Simulation summary

We ran r²SCAN on the (30-31) surface of θ-TaN (P-6m2) and found that its surface energy per unit area is 3.22 J m-2.